Computed values

With DFT-LDA, we obtain for a neutral Ni vacancy defect (VNi) (site 2 of 8) in gamma-Ni₃₁Si₁₂ (43-atom simulation cell, Si-rich chemical potentials) (remark: doubtful: it includes the strain energy of another functional's geometry) an E_form of 0.9 eV.
Calculations on In-site Zn (ZnIn) in hexagonal InGaSeTe (P6₃mc, no. 186) (substitution level 1/8) with HSE06+D3(BJ) (remark: doubtful) yield a calculated largest Eg near the Fermi energy of 0.766 eV, a total spin magnetic moment of the cell of 0.500 Bohr magnetons and a maximum spin magnetic moment on a single atom of 0.060 Bohr magnetons.
Calculations on a 2D sheet of monoclinic GaS (C2/m, no. 12) (N = 3 layers) with rVV10 yield a CBM effective mass of 0.27 m_0.
With HSE06 hybrid DFT, we obtain for a 2D sheet of trigonal ZrTi₂Te₆ (P-31m, no. 162) (1 layer thick) a calculated bandgap of 0.0 eV.